DFT results

Crystal; System; Theory; Remark; Nuclear quadrupole coupling constant C_Q of ⁷¹Ga [MHz]
a-InGaZnO₄ model prepared by cooling at 3 K/ps; "Ga atom (bonded to 5 O; 3.07 Å from the defect) at interstitial H (charge +1; as a hydroxyl; nearest metals Zn at 2.4 Å, In at 2.7 Å, Zn at 2.9 Å, Ga at 3.0 Å and Zn at 3.0 Å)"; HSE06 on r2SCAN geometries; "such values missed their lab check; a learned potential made the glass; includes a lasting rearrangement of the glass"; -6.1